Simulation summary

- Sr4NiPtCu2P4 [Imm2, orthorhombic], (001) biaxial strain, ε = -2%: HSE06 hybrid DFT density of states N(E) averaged over approximately EF ± 0.4 eV 0.199 states/eV per atom, E_strained − E_unstrained 7.499 meV per atom, mean biaxial stress (tension positive) -3.161 GPa
- V4C2AsP3 [Pm, monoclinic]: rVV10 density of states N(E) averaged over approximately EF ± 0.4 eV 0.489 states/eV per atom, maximum phonon frequency at Γ (simulation cell) 622.9 cm-1
- Ba2Zr2AsP [Imma, orthorhombic]: r2SCAN meta-GGA density of states N(E) averaged over approximately EF ± 0.4 eV 0.750 states/eV per atom
- Ag2Cu3 [C2/m]: DFT-LDA density of states N(E) averaged over approximately EF ± 0.4 eV 0.277 states/eV per atom
- Sc2Co4BCSi2 [Amm2]: WC density of states N(E) averaged over approximately EF ± 0.4 eV 0.500 states/eV per atom
- Y3PdAg2 [P4/mmm]: r²SCAN+SOC density of states N(E) averaged over approximately EF ± 0.4 eV 0.668 states/eV per atom
- Hf2PdSi2 [Immm, orthorhombic]: HSE06 hybrid DFT density of states N(E) averaged over approximately EF ± 0.4 eV 0.408 states/eV per atom
- Y2FeZnC [P4/mmm, tetragonal]: r2SCAN meta-GGA density of states N(E) averaged over approximately EF ± 0.4 eV 0.440 states/eV per atom